Simulation summary

Calculations on Nd$_{W}$ in beta-tungsten(VI) oxide in Pbcn (in the growth that favours it most) with r2SCAN with HSE06 band edges (remark: further charges may be stable) yield a ΔH$_f$ (E$_F$ = E$_{VBM}$ + E$_g$/2) of 6.07 eV. With r2SCAN with HSE06 band edges, we obtain for Ba on K's site in KLi4NbO5 in P-1 (in the growth that favours it most) (remark: further charges may be stable) a ΔH$_f$ (E$_F$ = E$_{VBM}$ + E$_g$/2) of -0.67 eV. With r2SCAN with HSE06 band edges, we obtain for Sb$_{Sn}$ in AgAsO$_5$Sn in C2/c (in equilibrium with the phases into which the crystal would decompose) (remark: further charges may be stable) a ΔH$_f$ (E$_F$ = E$_{VBM}$ + E$_g$/2) of -0.17 eV. With r2SCAN with HSE06 band edges, we obtain for Mg$_{i}$ in alpha-magnesium silver antimonide (in the growth that favours it most) (remark: further charges may be stable) a ΔH$_f$ (E$_F$ = E$_{VBM}$ + E$_g$/2) of 1.50 eV. With r2SCAN with HSE06 band edges, we obtain for Pb$_{Bi}$ in Bi$_7$Ta$_3$O$_{18}$ (bismuth tantalum oxide) in P1 (site 1a at 0.9 0.7 0.41, in the growth that favours it most) a ΔH$_f$ (E$_F$ = E$_{VBM}$ + E$_g$/2) of -0.01 eV. Calculations on Nb$_{V}$ in vanadium(V) oxide (V$_2$O$_5$) in Cc (site 4a at 0.2 0.27 0.71, in the growth that favours it most) with r2SCAN with HSE06 band edges yield a ΔH$_f$ (E$_F$ = E$_{VBM}$ + E$_g$/2) of 0.46 eV. Calculations on Mn on Mg's site in Mg2Al2Se5 in P-3m1 (in the growth that favours it most) with r2SCAN+rVV10 with HSE06 band edges yield a ΔH$_f$ (E$_F$ = E$_{VBM}$ + E$_g$/2) of 0.11 eV. Calculations on Ti$_{Nb}$ in Ca$_4$Nb$_2$O$_9$ (calcium niobium oxide) in P2$_1$/c (site 4e at 0.33 0.51 0.16, in the growth that favours it most) with r2SCAN with HSE06 band edges yield a ΔH$_f$ (E$_F$ = E$_{VBM}$ + E$_g$/2) of 0.29 eV. With r2SCAN with HSE06 band edges, we obtain for Ba$_{i}$ in Ba$_3$W$_2$O$_9$ (barium tungsten oxide) in R-3c (in the growth that favours it most) a ΔH$_f$ (E$_F$ = E$_{VBM}$ + E$_g$/2) of 3.91 eV. With r2SCAN with HSE06 band edges, we obtain for Ti$_{Al}$ in kyanite (Al$_2$O$_5$Si) (site 2i at 0.45 0.7 0.7, in the growth that favours it most) a ΔH$_f$ (E$_F$ = E$_{VBM}$ + E$_g$/2) of 0.49 eV. With r2SCAN with HSE06 band edges, we obtain for a vanadium-for-calcium substitution in cubic calcium fluoride (in the growth that favours it most) a ΔH$_f$ (E$_F$ = E$_{VBM}$ + E$_g$/2) of -0.11 eV. Calculations on Al$_{Ti}$ in N$_2$O$_3$Ti$_3$ in Cmcm (site 4c at 0 0.2 0.25, in equilibrium with the phases into which the crystal would decompose) with r2SCAN with HSE06 band edges (remark: further charges may be stable) yield a ΔH$_f$ (E$_F$ = E$_{VBM}$ + E$_g$/2) of 1.47 eV. Calculations on Nb on Po's site in PoO2 in Fm-3m (in the growth that favours it most) with r2SCAN with HSE06 band edges yield a ΔH$_f$ (E$_F$ = E$_{VBM}$ + E$_g$/2) of -0.61 eV. With r2SCAN with HSE06 band edges, we obtain for Mn on Zn's site in AgZnAsO4 in I-4 (in equilibrium with the phases into which the crystal would decompose) a ΔH$_f$ (E$_F$ = E$_{VBM}$ + E$_g$/2) of 0.95 eV. With r2SCAN with HSE06 band edges, we obtain for Cl$_{O}$ in Sc$_2$In$_4$O$_9$ (scandium indium oxide) in P-3c1 (site 12g at 0.04 0.36 0.92, in the growth that favours it most) (remark: further charges may be stable) a ΔH$_f$ (E$_F$ = E$_{VBM}$ + E$_g$/2) of 0.78 eV. Calculations on Mg on Ga's site in BaNdGaO4 in P212121 (in the growth that favours it most) with r2SCAN with HSE06 band edges yield a ΔH$_f$ (E$_F$ = E$_{VBM}$ + E$_g$/2) of -0.15 eV. Calculations on Ba$_{In}$ in barium indate (Ba$_2$In$_2$O$_5$) in Ima2 (site 4b at 0.25 0.56 0.03, in the growth that favours it most) with r2SCAN with HSE06 band edges (remark: further charges may be stable) yield a ΔH$_f$ (E$_F$ = E$_{VBM}$ + E$_g$/2) of 1.34 eV. With r2SCAN with HSE06 band edges, we obtain for Te on As's site in AgAsTeO6 in P-31c (in equilibrium with the phases into which the crystal would decompose) (remark: further charges may be stable) a ΔH$_f$ (E$_F$ = E$_{VBM}$ + E$_g$/2) of 0.52 eV. Calculations on H$_{i}$ in Ba$_3$Sc$_4$O$_9$ (barium scandium oxide) in R-3m (in the growth that favours it most) with r2SCAN with HSE06 band edges yield a ΔH$_f$ (E$_F$ = E$_{VBM}$ + E$_g$/2) of 1.01 eV. With r2SCAN with HSE06 band edges, we obtain for Nb$_{Ti}$ in STO (SrTiO$_3$) in R-3c (in the growth that favours it most) (remark: further charges may be stable; By its imaginary polar vibration the perfect crystal would distort at 0 K, and these numbers are for the undistorted form) a ΔH$_f$ (E$_F$ = E$_{VBM}$ + E$_g$/2) of -1.57 eV. With r2SCAN with HSE06 band edges, we obtain for Al on Si's site in gamma-Ca2SiO4 in Pnma (in the growth that favours it most) (remark: further charges may be stable) a ΔH$_f$ (E$_F$ = E$_{VBM}$ + E$_g$/2) of 0.07 eV. With r2SCAN with HSE06 band edges, we obtain for Pb on Bi's site in Bi4Ti3O12 in Pc (site 2a at 0.45 0.25 0.74, in the growth that favours it most) a ΔH$_f$ (E$_F$ = E$_{VBM}$ + E$_g$/2) of 0.01 eV. Calculations on Rb$_{i}$ in rubidium molybdenyl iodate (RbMoO$_3$(IO$_3$)) in Pna2$_1$ (in equilibrium with the phases into which the crystal would decompose) with r2SCAN with HSE06 band edges (remark: further charges may be stable) yield a ΔH$_f$ (E$_F$ = E$_{VBM}$ + E$_g$/2) of 1.67 eV. With r2SCAN with HSE06 band edges, we obtain for Sn$_{i}$ in Ruddlesden–Popper Ba$_3$O$_7$Sn$_2$ (in the growth that favours it most) (remark: further charges may be stable) a ΔH$_f$ (E$_F$ = E$_{VBM}$ + E$_g$/2) of 2.71 eV.